First-principles data

Formula & Symmetry & Case & Method & Result \\
\hline
ZrGeO4 & P2_1/m & - & SevenNet-l3i5 (machine-learned potential) & shear modulus (Hill average) 42.94 GPa; Young's modulus (Hill average) 111.0 GPa; Poisson's ratio (Hill average) 0.293; longitudinal speed of sound in a polycrystal 5.277 km/s; transverse speed of sound in a polycrystal 2.856 km/s; elastic Debye temperature 414.7 K \\
β-K2CO3 & C2/c & +1% uniaxial strain along [010] & SevenNet-0 (machine-learned potential) & energy relative to the unstrained cell 0.255 meV/atom; uniaxial stress, positive in tension 0.495 GPa \\